DFT results

ωB97M-V//PBE0-D3(BJ) run on the gas-phase reaction AlMe2(NH2) → AlMe2 + NH2 (remark: not checked against measurements) finished: bond-breaking enthalpy at 298 K = 467.2 kJ/mol, ΔG (298 K, 1 bar) = 419 kJ/mol, ΔG (500 K, 1 bar) = 386 kJ/mol, ΔG (700 K, 1 bar) = 354 kJ/mol